Calculated properties

Calculations on Pr2ZrO2 in I4/mmm with LDA (remark: doubtful: the cells may be in different spin or electronic states, so their differences needn't come from the stated change) yield a density of states within about 0.2 eV of the Fermi level of 4.321 states/eV per atom.
Calculations on VNi in I41/amd with PBEsol+SOC yield a density of states within about 0.2 eV of the Fermi level of 1.395 states/eV per atom, a largest spin moment on one atom of 0.786 μB and a largest orbital moment on one atom, in size of 0.010 μB.